Computed values

| Crystal | Space group | Method | DOS near E_F (about ±0.2 eV) [states/eV per atom] |
|---|---|---|---|
| SrPt5 | P6/mmm, hexagonal | r2SCAN+rVV10+SOC | 0.560 |